First-principles data

When the (010) surface plane of Zr2Sb2S7 (space group Imm2, orthorhombic) (S-terminated, with Sb and 2 S beneath) is calculated with r2SCAN+rVV10, the change in distance of the outermost S atoms from the slab midplane on relaxation is 0.61 Å.